Computed values

SbSiTe3 (space group R-3) by r2SCAN+D4 → incompressibility 23 GPa
Ga4TeSe3 (space group P63mc) by r2SCAN+rVV10 → incompressibility 30 GPa